formula, functional, remark, solute segregation energy from the preferred site in bulk silver (negative for binding) [eV]
chlorine grain-boundary diffusion along the CSL Σ5 (310)[001] symmetric tilt boundary in face-centred cubic silver, DFT (r2SCAN), this method missed its lab check, -0.65